Calculated properties

Tl3OsBr7 (P1) was studied in r²SCAN+rVV10, where its net magnetization equals 0.0 μ_B/atom.
LaMgNiGe2 (P4/nmm) was studied in r2SCAN, where its ħω_p (intraband, unscreened) equals 3.71 eV, its minimum Drude plasma frequency over polarization directions equals 1.83 eV, its lowest plasmon energy equals 14.53 eV, its absorptance averaged over the solar spectrum in the opaque limit equals 47 %, its luminous transmittance of a 10 nm thick film equals 24 % and its energy width ΔE of the hyperbolic window equals 0.00 eV.
Within r²SCAN+rVV10, RbLiTeCl6 (P312) is found to have a formation enthalpy of -1.4 eV atom⁻¹.
Ba3PtAs4 (Immm) was studied in r²SCAN+rVV10, where its electronic density of states at the Fermi level N(E_F) equals 0.23 per eV per atom.
Within r2SCAN, HfO(SO4) (C2/c) is found to have an average electron effective mass of 2.40 m_e.
Within r2SCAN, V3MoGa2C2 (P3m1) is found to have an average interband dielectric loss factor ε″ over the 800–2500 nm band of 29.
Hf2FeSb (P21/m) was studied in r2SCAN, where its net magnetization equals 0.0 μ_B/atom.
Within HSE06, BiCoPtO6 (P-31c) is found to have a computed band gap E_g of 0.1 eV.
SiTe (P-3m1) was studied in r²SCAN+rVV10, where its nearest-neighbour bond length d(Si–Te) equals 2.67 Å.
CaY2CuAu2In3 (Amm2) was studied in r2SCAN, where its product of resistivity and electron mean free path along the least favourable axis equals 29.9 ×10⁻¹⁶ Ω m².
Within r2SCAN, Fe3Rh2Pd (P4/mmm) is found to have a saturation magnetization of 1.76 T and a spin polarization ratio at the Fermi level of -69 %.
HfP2O6Cl2 (P-3m1) was studied in r²SCAN+rVV10, where its average volume per atom equals 16 Å3/atom.